Computed values

## amorphous indium zinc oxide with an atomic In:Zn ratio of 5:1, O atom (bonded to 3 In; 3.21 Å from the defect) at an O vacancy (charge 0; the missing O was bonded to 3 In; nearest metals In at 1.9 Å, In at 2.5 Å, In at 2.5 Å, In at 3.1 Å and In at 3.3 Å)
HSE06 on r2SCAN geometries results
remark: such values missed their lab check; a learned potential made the glass; it may ionize in a larger cell
¹⁷O C_Q: 3.37 MHz

## amorphous form of InGaZnO$_{4}$, O atom (bonded to 3 In and 1 Ga at 1.98 to 2.24 Å), defect-free, quenched sample 5
HSE06 on r2SCAN geometries results
remark: such values missed their lab check; a learned potential made the glass
¹⁷O C_Q: 2.19 MHz

## amorphous indium gallium zinc oxide with an atomic ratio of In:Ga:Zn = 2:1:1, O atom (bonded to 2 In and 2 Zn at 1.95 to 2.30 Å), defect-free, quenched sample 4
HSE06 on r2SCAN geometries results
remark: such values missed their lab check; a learned potential made the glass
¹⁷O C_Q: 2.45 MHz

## amorphous In-Ga oxide (In:Ga = 1:5), O atom (bonded to 1 In and 2 Ga; to 2 In and 2 Ga without the defect; 2.67 Å from the defect) at interstitial H (charge -1; as a hydroxyl; nearest metals Ga at 2.3 Å, Ga at 2.4 Å, In at 2.6 Å, Ga at 2.8 Å and Ga at 3.0 Å)
DFT (r2SCAN) results
remark: such values missed their lab check; a learned potential made the glass; metals trap two of the electrons, and in HSE06 such forms are almost never as stable as charge +1
¹⁷O C_Q: 4.68 MHz
asymmetry parameter η of the electric field gradient tensor: 0.22

## amorphous indium gallium zinc oxide with an atomic ratio of In:Ga:Zn = 1:3:2, O atom (bonded to 2 Ga and 1 Zn at 1.83 to 2.03 Å) (the higher in coupling of 2 such), defect-free, quenched sample 1
DFT (r2SCAN) results
remark: such values missed their lab check; a learned potential made the glass
¹⁷O C_Q: 5.30 MHz
asymmetry parameter η of the electric field gradient tensor: 0.68